Cd2 Pb1 S3 in Imm2 by PET-MAD-S 1.6 (machine-learned potential) => cell volume per atom 28.3 A^3/atom